compound, system, method, remark, trap level E_t(+1/0) above E_V of monoclinic HfO2 [eV]
an O vacancy with added 2 F near the interface of monoclinic HfO2(001) on amorphous SiO2, 0.7 Å into the monoclinic HfO2 from interface 1, TASK, one site in one model; a metastable level in HSE06; the same calculation in HSE06 missed its lab check, 0.23